| crystal | system | method | remark | parent-crystal ΔE vs. bulk monoclinic (P21/c) [meV per cation] |
|---|---|---|---|---|
| a free-standing (101) film of 12 cation layers cut from non-polar orthorhombic (Pbcn) ZrO2 | indexed on a 5.0 × 5.6 × 5.2 Å cell, bare | PBEsol on r²SCAN+rVV10 geometries | not checked against measurements | 159.5 |